Computed values

formula; system; functional; shortest O-Mo distance [Å]; Bader charge of the O solute [e]; Voronoi volume of the O solute [Å³]
oxygen interstitial impurity at the Σ75 asymmetric boundary in bcc molybdenum ((3 -4 0)/(2 -11 10), 52.2° misorientation); 142 sites prescreened with a machine-learned potential, this one at rank 73 from the most stable, 0.67 solute atoms per square nanometre; DFT-r2SCAN; 1.99; -1.25; 10.8